r²SCAN gives intermetallic Sr<sub>2</sub>Cu<sub>2</sub>In (C2/c, #15) a L* (CIELAB colour) of 84, an a* value of -3, a CIE 1976 b* coordinate of 9 and a C* (CIELAB color) of 10. r²SCAN predicts that intermetallic CuAg<sub>2</sub>In<sub>4</sub> (C2/m, #12) has a L* (CIELAB colour) of 92, an a* value of 0.00, a CIE 1976 b* coordinate of 0.00 and a C* (CIELAB color) of 0.00. r²SCAN predicts that Ti<sub>8</sub>Al<sub>4</sub>CO<sub>3</sub> (P-3m1, #164) has a L* (CIELAB colour) of 78, an a* value of 0.00, a CIE 1976 b* coordinate of 6 and a C* (CIELAB color) of 6. r²SCAN gives intermetallic ScTaNb<sub>4</sub> (P-1, #2) a L* (CIELAB colour) of 81, an a* value of 4, a CIE 1976 b* coordinate of 6 and a C* (CIELAB color) of 7.